Computed values

* slab model of the monoclinic ZrO2 (110) surface (P21/c, free-standing, 12 cation layers), clean slab: r2SCAN+rVV10 (remark: not checked against measurements; the k-mesh can miss a band edge) energy from the valence band maximum to the vacuum level (average of both surfaces) 6.04 eV, mean electron affinity of the two faces 1.89 eV, theoretical band gap (counting any surface states) 4.2 eV
* unsupported (011) nanosheet comprising 8 cationic layers of orthorhombic Pca21-Hf0.5Zr0.5O2, alternating hafnium and zirconium planes, polar direction c, 1 by 2 cell of area 75 Å² in which the positive face gains 3 OH⁻ and the negative face gains 3 H⁺: r2SCAN+rVV10 (remark: the same calculation in HSE06 missed its lab check; it may have no barrier to the lower form; sensitive to the arrangement of H; only metastable; the k-mesh can miss a band edge) E_vac − E_VBM(bulk) at the positive polar surface 6.84 eV, ionisation potential from the bulk valence band maximum at the negatively polarised face 6.76 eV